Simulation summary

Task: estimate the LAK on r2SCAN geometries result for the 3C polytype of SiC (F-43m) in which arsenic substitutes for 0.926% of the silicon atoms (4.5×10²⁰ dopants per cm³) (neutral dopants on a regular lattice, r2SCAN cell of the dopant-free crystal, SOC off) (remark: not checked against measurements).
Answer: number of free electrons per dopant atom 1

Task: estimate the r2SCAN meta-GGA result for the 3C polytype of SiC (F-43m) in which tellurium substitutes for 0.926% of the carbon atoms (4.5×10²⁰ dopants per cm³) (neutral dopants on a regular lattice, r2SCAN cell of the dopant-free crystal, SOC off) (remark: not checked against measurements).
Answer: number of free electrons per dopant atom 2